Computed values

With HSE06, we obtain for F_O (next to 2 Ru) in Ba2TaRuO6 [Cmmm] (on 1 of 18 sublattice sites) an energy of substitution of -1.19 eV. Calculations on In_Nb in NbAu2 [P6/mmm] (on 1 of 9 sublattice sites) with r²SCAN (remark: doubtful) yield an energy of substitution of 0.99 eV. With HSE06, we obtain for Se_P in K2AuP [Cmcm] (on 1 of 8 sublattice sites) (remark: doubtful: it includes the strain energy of another functional's geometry) an energy of substitution of -0.08 eV. Calculations on S_Te (site 1 of 3) in HgZn3Te4 [Pmn21] (on 1 of 16 sublattice sites) with PBEsol yield an energy of substitution of -0.37 eV. With r²SCAN, we obtain for Al_Ga in SrZn3Ga [I4mm] (on 1 of 5 sublattice sites) an energy of substitution of 0.42 eV. With PBEsol, we obtain for Mg_In (site 3 of 4) in In4Sn3O12 [P1] (on 1 of 8 sublattice sites) an energy of substitution of -0.18 eV. With rVV10, we obtain for Y_La in La2HfO5 [Cmcm] (on 1 of 8 sublattice sites) (remark: doubtful: it includes the strain energy of another functional's geometry) an energy of substitution of -0.31 eV. Calculations on As_N in δ′-niobium mononitride (on 1 of 18 sublattice sites) with PET-MAD-S 1.6 (machine-learned potential) yield an energy of substitution of 4.96 eV. Calculations on Zn_Ag in Ru6CoAg [P4/mmm] (on 1 of 4 sublattice sites) with PBEsol yield an energy of substitution of -1.20 eV. With LDA, we obtain for Mn_Co in NbIrCo4 [F-43m] (on 1 of 16 sublattice sites) (remark: doubtful: it includes the strain energy of another functional's geometry) an energy of substitution of 0.07 eV. Calculations on Er substituting for W in wolframite-type MgWO4 [P2/c] (1 in 4) with r²SCAN (remark: doubtful: it includes the strain energy of another functional's geometry) yield an energy of substitution of 3.80 eV. Calculations on Bi_Se (site 3 of 4) in NbSn4S6Se4 [P3m1] (on 1 of 12 sublattice sites) with rVV10 (remark: doubtful: the cells may differ in a second way, such as a distortion that only some of them made, so their differences needn't come from the stated change) yield an energy of substitution of 0.42 eV. Calculations on Bi substituting for Mo (site 2 of 2) in TiMo2TaSe8 [Pmm2] (1 in 8) with SevenNet-0 (machine-learned potential) (remark: doubtful: it includes the strain energy of another functional's geometry) yield an energy of substitution of 2.27 eV. With BLYP, we obtain for Ca_Mg in Mg2NiCu3 [R-3m] (on 1 of 8 sublattice sites) (remark: doubtful: it includes the strain energy of another functional's geometry) an energy of substitution of -0.09 eV. With PBEsol, we obtain for Sb_Pb (next to 1 S and 5 Se) in Pb2SeS [P4/nmm] (on 1 of 16 sublattice sites) (remark: doubtful) an energy of substitution of 0.73 eV. With HSE06+D3(BJ), we obtain for Bi_Te (site 1 of 2) in W3S4Te2 [Cm] (on 1 of 6 sublattice sites) (remark: doubtful: the cell isn't fully relaxed) an energy of substitution of 1.62 eV. Calculations on Ti substituting for V in Sr2V2O7 [C2/m] (1 in 6) with PBEsol yield an energy of substitution of 1.30 eV. With N12, we obtain for V substituting for Pt in PtCu3 [Pm-3m] (1 in 8) an energy of substitution of 1.85 eV. Calculations on Be_Ge in Hf5Ge3 [P63/mcm] (on 1 of 12 sublattice sites) with HSE06 (remark: doubtful) yield an energy of substitution of 1.62 eV. Calculations on Ca_Mg in orthorhombic magnesium silicon nitride [Pna21] (on 1 of 8 sublattice sites) with SCAN (remark: doubtful: it includes the strain energy of another functional's geometry) yield an energy of substitution of 0.42 eV. Calculations on P_Cu in dicalcium cuprate [Immm] (on 1 of 5 sublattice sites) with r2SCAN+D3(BJ)-ATM yield an energy of substitution of -1.62 eV. Calculations on As_Se (site 3 of 7) in TiSn3SSe7 [Pm] (on 1 of 14 sublattice sites) with PET-OMat-S+D3(BJ) (machine-learned potential) (remark: doubtful: it relaxed to a cell whose proportions differ from the given one's by over 8%) yield an energy of substitution of 1.23 eV. With MACE-MPA-0 (machine-learned potential), we obtain for Zr substituting for V in TaV2C2 [R-3m] (1 in 14) an energy of substitution of -0.05 eV. With r²SCAN, we obtain for Sr_Ba in BaLaSi2 [P21/m] (on 1 of 8 sublattice sites) an energy of substitution of 0.04 eV. With r²SCAN, we obtain for Hf substituting for Ti in Ti2InGa [P4/mmm] (1 in 16) an energy of substitution of 0.14 eV. Calculations on In_Zn in stannite CZGSe [I-42m] (on 1 of 4 sublattice sites) with r2SCAN+SOC yield an energy of substitution of 0.80 eV. Calculations on a vanadium dopant on a Ti site (12-fold site) in TiW [R3] (on 1 of 16 sublattice sites) with PBEsol yield an energy of substitution of 0.13 eV. Calculations on Cu_Ag in Au5Ag [P4/mmm] (on 1 of 4 sublattice sites) with optPBE-vdW yield an energy of substitution of 0.19 eV. With PBEsol, we obtain for As substituting for P in Al5PSb4 [Cm] (1 in 5) an energy of substitution of 0.14 eV. Calculations on Cu substituting for Au in Mg2YAu2 [I4/mmm] (1 in 10) with HSE06 yield an energy of substitution of 1.20 eV. With MACE-MPA-0 (machine-learned potential), we obtain for Bi_Mn in MnCo2Al [Fm-3m] (on 1 of 8 sublattice sites) an energy of substitution of 2.55 eV. Calculations on Cr substituting for Fe in MnFe [P-6m2] (1 in 18) with SevenNet-l3i5 (machine-learned potential) yield an energy of substitution of -0.50 eV.